DFT results

A suspended (0001)-oriented film, 3.02 nm in thickness, of MoP (P-6m2) (19 atomic layers, P-terminated on both sides, T = 300 K, transport along [1-100]) was studied in r2SCAN meta-GGA (remark: not checked against measurements), where its ballistic conductance per width equals 20.4 G₀/nm, its ballistic conductance per cross-sectional area equals 0.524 ×10¹⁵ S/m², its ratio to the bulk's ballistic conductance per area equals 0.882 and its ratio to the bulk's conductivity (at the same constant relaxation time) equals 0.666.

Within r2SCAN+rVV10, wurtzite AlN with Zr on 18.8% of the cation sites and compensating vacancies on 6.25% of the cation sites (stress-free, one quasi-random Al36Zr9N48 cell, uniform polarization reversal through the layered hexagonal structure) is found to have a volume per cation site (at the transition state) of 21.35 Å³, a c/a ratio (at the transition state) of 1.278 and a theoretical band gap (at the transition state) of 2.13 eV.

2,4-pentanedione (enol tautomer) on bare Al(111) (intact molecule, surface coverage 0.91 nm^-2) was studied in rev-vdW-DF2, where its shortest bond from adsorbate O to surface Al equals 1.83 Å.

Sn on Zn's site in wurtzite ZnO (P63mc) (in its lowest form at each charge) was studied in HSE06 hybrid DFT (remark: not checked against measurements), where its relaxation volume (charge +1, Fermi level at the valence band top) equals 13.0 Å³ and its relaxation volume (charge +1, Fermi level at the conduction band bottom) equals 15.6 Å³.